Calculations on the reaction Ti* + 2 GaCl3(g) → [2 Ga in Ti's place, with 2 Cl adsorbed]* + TiCl4(g) at a top Ti atom (originally bonded to 5 O) on bare anatase TiO₂(101) surface (1.55 nm² cell) with rev-vdW-DF2//r2SCAN+rVV10 (remark: not checked against measurements) yield an energy of reaction for the conversion of -0.83 eV.